Compound; Space group; Method; Remark; Formation energy [eV/atom]
Cu3 Mn1 Ni4; Fmm2; PET-OMat-S (machine-learned potential); -; 0.0
Cr1 Ni5; P4/mmm; MACE-MPA-0 (machine-learned potential); -; 0.0
Ag1 Co3 Ni2; P4/mmm; MACE-MPA-0 (machine-learned potential); -; 0.2
Ca1 Pt2 Sn1 Zr1; I-4m2; r²SCAN+SOC; -; -0.9
Nb3 Re1 S8; R3m; r²SCAN+D3(BJ); -; -1.2
Ga1 Ge1 Pb1; R-3m; hybrid DFT (HSE06); -; 0.2
ordered Ta0.5Nb0.5W3; P4/mmm; DFT (PBEsol); -; -0.1
O1 Pt1 Sn1; P3m1; DFT-LDA; -; -0.5
Au2 Pt1 Zn1; P4/mmm; MACE-MPA-0 (machine-learned potential); -; -0.2
Pb2CaSbBr2Cl; P4/mmm; DFT-LDA; -; -1.1
Cd1 Lu1 Zn1 Zr1; I4/mmm; DFT (PBEsol); -; -0.2
Ca1 Fe3 Si6 Sr2; C2/m; DFT (PBEsol); -; -0.5
Ag4 Cu1 Pt1; C2/m; optB86b-vdW; doubtful: it includes the strain energy of another functional's geometry; 0.0
ordered Ta0.5Nb0.5Ru2Co; I4/mmm; DFT (r2SCAN); -; -0.1
Ag1 Au2 Ba1 Zn1; I-4m2; optB86b-vdW; -; -0.4
Cl6 K1 Na2 Y1; R3; PET-OMAD-S (machine-learned potential); -; -2.1
ordered Ba0.5Sr0.5NiRuGe2; C222; DFT (PBEsol); -; -0.5
Au8 Mn1 Ni1 Sc2; I4/mmm; AM05; doubtful: it includes the strain energy of another functional's geometry; -0.3
ordered In0.5Ga0.5As0.5P0.5; P-4m2; LAK; doubtful: it includes the strain energy of another functional's geometry; -0.5
KRhS2; P-3m1; r²SCAN+D3(BJ)-ATM; -; -1.0
Ta2Al3Sn; Fmmm; vdW-DF-cx; doubtful: it includes the strain energy of another functional's geometry; 0.1
As1 Au1 Ge1; P3m1; hybrid DFT (HSE06); -; 0.2
LaCaNi4In2; P-6m2; DFT (r2SCAN); -; -0.3
Pb2AlNbO6; I4/m; DFT (PBEsol); -; -2.2